First-principles data

Crystal; Symmetry; System; Functional; Remark; Substitution energy [eV]
RuNi4Si10; C2/m; Pt substituting for Ni (site 2 of 2), 1 in 12; DFT-LDA; doubtful: it includes the strain energy of another functional's geometry; -0.06
GaMn; R-3m, #166; Fe atom occupying a Mn lattice site (site 1 of 3), 1 of 13 replaced; r2SCAN+rVV10; doubtful: it includes the strain energy of another functional's geometry; -0.25
ordered Mg₀.₅Cd₀.₅S₀.₅Te₀.₅; I2₁2₁2₁, #24; P atom occupying a S lattice site, 1 of 8 replaced; AM05; doubtful: it includes the strain energy of another functional's geometry; 2.45
Ga₂SSeTe; Cm, #8; Cl atom occupying a S lattice site, 1 of 6 replaced; DFT (PBEsol); -; 0.72
monoclinic Cu2SiS3; Cc; In substituting for Si, 1 in 6; r2SCAN+rVV10; -; 0.32
RuCa₂Si₂; C2/m, #12; Ga atom occupying a Si lattice site (3-fold site), 1 of 12 replaced; hybrid DFT (HSE06); -; 0.57
MAX-phase GaMo₂C; -; Zn atom occupying a Ga lattice site, 1 of 8 replaced; DFT (r2SCAN); -; 0.33
PtTiSi; Pnma, #62; Zr atom occupying a Ti lattice site, 1 of 8 replaced; PET-MAD-S 1.6 (machine-learned potential); -; -0.38
wadsleyite (Mg2SiO4); Imma; Bi substituting for Mg (site 1 of 3), 1 in 8; MACE-MPA-0 (machine-learned potential); -; 6.64
IrRuMgGe; F-43m, #216; Sn atom occupying a Mg lattice site, 1 of 8 replaced; optB88-vdW; doubtful: it includes the strain energy of another functional's geometry; 1.16
Hf2Zr2N3; P-1; O substituting for N (next to 2 Hf and 4 Zr), 1 in 12; r2SCAN+D3(BJ)-ATM; -; -1.31
In₉Y₂La; P4/mmm, #123; Sn atom occupying an In lattice site (site 3 of 4), 1 of 18 replaced; r2SCAN+SOC; doubtful: it includes the strain energy of another functional's geometry; 0.14
Hf4ZnGa; P4/mcc; Cd substituting for Ga, 1 in 4; AM05; doubtful: it includes the strain energy of another functional's geometry; 1.89
TiAlScO₅; Cmc2₁, #36; S atom occupying an O lattice site (site 4 of 5), 1 of 30 replaced; DFT-LDA; doubtful: it includes the strain energy of another functional's geometry; 4.05
Be₂PN₃; Cmc2₁, #36; Se atom occupying a N lattice site (next to 3 Be and 1 P), 1 of 18 replaced; mBEEF; doubtful: it includes the strain energy of another functional's geometry; 7.13
ordered In₀.₈₇₅Ga₀.₁₂₅As₀.₁₂₅Sb₀.₈₇₅; Cm, #8; S atom occupying a Sb lattice site (site 1 of 7), 1 of 21 replaced; PET-OMat-S (machine-learned potential); -; -0.47